Simulation summary

* intermetallic CaPt2Ga2 (P4/nmm, tetragonal): r2SCAN+rVV10 density of states within about 0.2 eV of the Fermi level 0.414 states/eV per atom
* BaSn2Te3 (barium tin telluride) (C2/c, monoclinic): DFT-HSE06 formation energy -0.81 eV per atom
* intermetallic WMoCr (P4/nmm, tetragonal), (100) slab, 7.6 Å film: HSE12s+SOC density of states within about 0.2 eV of the Fermi level 0.642 states/eV per atom
* Ni2Au2In (C2/c), Hg substituting for Au (next to 2 Au, 2 In and 6 Ni), 1 in 12: DFT-HSE06 substitution energy 0.08 eV
* Cs2SrMnBr6 (P-3m1), (10-10) surface, 6.7 Å film: SOGGA magnetic moment 0.50 μB per atom
* Ag2Te2Se (C2/m, monoclinic), (100) slab, 3.5 Å film: DFT-r2SCAN work function 5.16 eV
* Sc2Pd9Te (scandium palladium telluride) (P4/mmm, tetragonal), Pt substitutional on Pd (site 4 of 4), 2.78% Pt: DFT-r2SCAN lattice constant a 3.986 Å, lattice constant c 12.10 Å, mean distance from the doped site to its 12 nearest neighbours 2.843 Å, change in volume per atom 0.068 %
* intermetallic Ba6RhPd2Au (R3, rhombohedral), Zn substitutional on Rh, 1 in 4: DFT-r2SCAN substitution energy 0.40 eV